alpha-Al₂O₃ (space group R-3c), (C_O + Hᵢ) complex, charge 0, spin 1/2, about C1 symmetry, nucleus: Al with 5 O at 1.84 to 2.03 Å, 1 C at 1.97 Å and 1 H at 2.11 Å, 1.97 Å from the atom with the most spin by r2SCAN on HSE06 geometries => aluminum-27 nuclear quadrupole coupling eQV_zz/h -8.59 MHz, atomic spin population (Voronoi partitioning) 0.031 electrons
wurtzite AlN (space group P63mc), Al on N's site, charge -1, spin 1/2, about Cs symmetry, nucleus: Al with 4 Al at 2.25 to 2.27 Å, part of the defect and with the most spin by PBEsol on HSE06 geometries => aluminum-27 nuclear quadrupole coupling eQV_zz/h 22.6 MHz, atomic spin population (Voronoi partitioning) 0.361 electrons